{"formula": "hexagonal In3Cu2Y3", "sg": "P-62m, #189", "xc": "DFT-PBEsol", "B0 [GPa]": 74}
{"formula": "tetragonal ZnPd2V", "sg": "P4/mmm, #123", "xc": "DFT-PBEsol", "B0 [GPa]": 192}
{"formula": "orthorhombic Pt4CoFe5", "sg": "Pmmm, #47", "xc": "DFT-r2SCAN", "B0 [GPa]": 211}
{"formula": "trigonal InCuAg4", "sg": "P3m1, #156", "xc": "MACE-MPA-0 (machine-learned potential)", "B0 [GPa]": 74}
{"formula": "trigonal IrNb3Ru6Cu6", "sg": "P3m1, #156", "xc": "PET-OMat-S (machine-learned potential)", "B0 [GPa]": 195}
{"formula": "Co5Al3", "sg": "Cmmm", "xc": "SevenNet-0 (machine-learned potential)", "B0 [GPa]": 171}
{"formula": "tetragonal ordered LaGa0.8Al0.2", "sg": "P4/mmm, #123", "xc": "DFT-PBEsol", "B0 [GPa]": 58}
{"formula": "tetragonal Hg2PdZr", "sg": "P4/mmm, #123", "xc": "MACE-MPA-0 (machine-learned potential)", "remark": "doubtful: it relaxed to a cell whose proportions differ from the given one's by over 8%", "B0 [GPa]": 95}
{"formula": "tetragonal ordered Ba0.5Ca0.5O", "sg": "P4/mmm, #123", "xc": "DFT-r2SCAN", "B0 [GPa]": 89}
{"formula": "Ca6SiGeN6", "sg": "R3", "xc": "DFT-PBEsol", "B0 [GPa]": 85}
{"formula": "tetragonal HgLi2Br4", "sg": "I-4, #82", "xc": "DFT-PBEsol", "B0 [GPa]": 12}
{"formula": "trigonal AgCo2", "sg": "P-3m1, #164", "xc": "DFT-PBEsol", "B0 [GPa]": 176}